{"compound": "a bilayer of α-In2Se3 (fourfold side up) on α-In2Se3 (fourfold side down) in AbBcA AcBbA stacking", "system": "under a vertical pressure of 2 GPa, sites lettered from the bottom, anions in capitals", "method": "r2SCAN+rVV10", "remark": "not checked against measurements; a layer's own planes slip at some shifts, so it may keep its form only by symmetry", "energy (enthalpy) relative to AbBcA BaCcB stacking [meV per unit cell]": 237.30, "d_int (distance between the layers' facing atomic planes) [angstrom]": 3.542}